Simulation summary

Ti2NiGa (P4/mmm, no. 123) by r2SCAN+rVV10 -> V/N 14.2 A^3/atom
AlLa (Pm-3m, no. 221) by PBEsol -> stiffness matrix element C44 53.81 GPa, Poisson's ratio from the Hill-averaged bulk and shear moduli 0.252, polycrystalline longitudinal sound velocity 4.341 km/s, transverse sound velocity v_t of the polycrystalline aggregate 2.498 km/s, Debye temperature from elastic constants 277.3 K